{"formula": "sellaite (magnesium fluoride)", "case": "oxygen interstitial", "xc": "DFT (r2SCAN)", "remark": "the spin is unsure; a lower state may be missing", "μ_O in the PAW sphere at defect charge state q = -1 [μB]": 0.67}